Calculated properties

Compound & Theory & Remark & Result \\
\hline
amorphous 79.5HfO$_2$·20.5Nb$_2$O$_5$ & r2SCAN+rVV10 & a learned potential made the glass & average Hf Born effective charge Z* 5.21 e; average Nb Born effective charge Z* 5.80 e; average O Born effective charge Z* -2.48 e \\
amorphous Ge34Se30Te26S10 & r2SCAN+rVV10 & a learned potential made the glass & average Ge Born effective charge Z* 2.28 e; average S Born effective charge Z* -1.85 e; average Se Born effective charge Z* -1.50 e; average Te Born effective charge Z* -0.53 e \\
amorphous 26.7Ta$_2$O$_5$·26La$_2$O$_3$·47.3HfO$_2$ & r2SCAN+rVV10 & a learned potential made the glass & average Hf Born effective charge Z* 4.90 e; average La Born effective charge Z* 4.34 e; average O Born effective charge Z* -2.48 e; average Ta Born effective charge Z* 5.61 e \\
amorphous Zn40In28Hf18Ge14 oxide & r2SCAN+rVV10 & a learned potential made the glass & average Ge Born effective charge Z* 3.43 e; average Hf Born effective charge Z* 4.82 e; average In Born effective charge Z* 3.27 e; average O Born effective charge Z* -2.14 e; average Zn Born effective charge Z* 2.17 e \\
amorphous In54Sn40Si6 oxide & r2SCAN+rVV10 & a learned potential made the glass & average In Born effective charge Z* 3.34 e; average O Born effective charge Z* -2.09 e; average Si Born effective charge Z* 3.34 e; average Sn Born effective charge Z* 4.03 e \\
amorphous 25.8Ga$_2$O$_3$·47.8SnO$_2$·26.4ZnO & r2SCAN+rVV10 & a learned potential made the glass & average Ga Born effective charge Z* 3.01 e; average O Born effective charge Z* -2.04 e; average Sn Born effective charge Z* 4.01 e; average Zn Born effective charge Z* 2.22 e \\
amorphous 72.8HfO$_2$·15.6Y$_2$O$_3$·11.6SiO$_2$ & r2SCAN+rVV10 & a learned potential made the glass & average Hf Born effective charge Z* 4.83 e; average O Born effective charge Z* -2.39 e; average Si Born effective charge Z* 3.47 e; average Y Born effective charge Z* 3.91 e \\
amorphous Si67H33 at 2.074 g/cm³ & r2SCAN+rVV10 & a learned potential made the glass & average H Born effective charge Z* -0.60 e; average Si Born effective charge Z* 0.29 e \\
amorphous 47.1Al$_2$O$_3$·18.2B$_2$O$_3$·26.4GeO$_2$·8.3TiO$_2$ & r2SCAN+rVV10 & a learned potential made the glass & average Al Born effective charge Z* 2.85 e; average B Born effective charge Z* 2.27 e; average Ge Born effective charge Z* 3.36 e; average O Born effective charge Z* -1.78 e; average Ti Born effective charge Z* 4.00 e \\
amorphous Zn53In22Ga16Sn9 oxide & r2SCAN+rVV10 & a learned potential made the glass & average Ga Born effective charge Z* 2.91 e; average In Born effective charge Z* 3.24 e; average O Born effective charge Z* -2.07 e; average Sn Born effective charge Z* 3.86 e; average Zn Born effective charge Z* 2.12 e \\
amorphous 66.7SiO$_2$·16.7B$_2$O$_3$·16.7K$_2$O & r2SCAN+rVV10 & a learned potential made the glass & average B Born effective charge Z* 2.08 e; average K Born effective charge Z* 1.17 e; average O Born effective charge Z* -1.57 e; average Si Born effective charge Z* 3.08 e \\
amorphous 57.6SnO$_2$·13In$_2$O$_3$·19.2HfO$_2$·10.2ZnO & r2SCAN+rVV10 & a learned potential made the glass & average Hf Born effective charge Z* 4.90 e; average In Born effective charge Z* 3.35 e; average O Born effective charge Z* -2.17 e; average Sn Born effective charge Z* 4.10 e; average Zn Born effective charge Z* 2.23 e \\
amorphous 58.2TiO$_2$·21.2La$_2$O$_3$·20.6HfO$_2$ & r2SCAN+rVV10 & a learned potential made the glass & average Hf Born effective charge Z* 4.98 e; average La Born effective charge Z* 4.38 e; average O Born effective charge Z* -2.52 e; average Ti Born effective charge Z* 4.64 e \\
amorphous Si oxynitride with 16% N & r2SCAN+rVV10 & a learned potential made the glass; the cells have voids & average N Born effective charge Z* -1.96 e; average O Born effective charge Z* -1.68 e; average Si Born effective charge Z* 3.20 e \\
amorphous 57.1HfO$_2$·20Y$_2$O$_3$·19.3Ta$_2$O$_5$·3.6La$_2$O$_3$ & r2SCAN+rVV10 & a learned potential made the glass & average Hf Born effective charge Z* 4.99 e; average La Born effective charge Z* 4.35 e; average O Born effective charge Z* -2.46 e; average Ta Born effective charge Z* 5.67 e; average Y Born effective charge Z* 3.96 e \\
a-Ge$_{26}$Se$_{61}$S$_{13}$ & r2SCAN+rVV10 & a learned potential made the glass & average Ge Born effective charge Z* 2.40 e; average S Born effective charge Z* -1.35 e; average Se Born effective charge Z* -0.74 e \\